At the revTPSS level, Th2S3 [Pnma] shows a computed band gap of 0.0 eV.

According to optB86b-vdW, NiYC2 [Amm2, no. 38] has a volume of 12 Å³ per atom.